Compound	Symmetry	Case	Functional	Result
WC (tungsten carbide)	P63mc, no. 186	at the lattice parameters of WN	GGA-PBEsol	density of states within about 0.2 eV of the Fermi energy 0.259 states/eV per atom; avg. Fermi velocity vF 3.831 10⁵ m/s; C11 357.9 GPa; C12 357.4 GPa; C13 257.1 GPa; C33 683.4 GPa
K2PbSnBr6	P4/mmm, no. 123	pressure: 2 GPa	GGA-PBE	ΔV/V -8.250 %